Computed values

## HfO₄Zr (Pc), Hf vacancy defect, polar orthorhombic phase, Hf and Zr in alternate (001) planes, charge -1, spin 1/2, about C1 symmetry, nucleus: Zr with 7 O at 2.02 to 2.42 Å, 2.42 Å from the atom with the most spin
HSE results
remark: the state is in doubt; the isotropic part is numerically unsure by about 3 MHz; the isotropic part lacks core polarization
principal ⁹¹Zr hyperfine value (smallest in size): 2.37 MHz
principal ⁹¹Zr hyperfine value (middle in size): -2.42 MHz
principal ⁹¹Zr hyperfine value (largest in size): 2.42 MHz

## monoclinic ZrO2 (P21/c), Ge on Zr's site, charge +1, spin 1/2, about C1 symmetry, nucleus: Zr with 7 O at 2.02 to 2.29 Å, 2.14 Å from the atom with the most spin
HSE results
remark: the isotropic part is numerically unsure by about 3 MHz; the isotropic part lacks core polarization
principal ⁹¹Zr hyperfine value (smallest in size): 11.4 MHz
principal ⁹¹Zr hyperfine value (middle in size): 12.6 MHz
principal ⁹¹Zr hyperfine value (largest in size): 13.5 MHz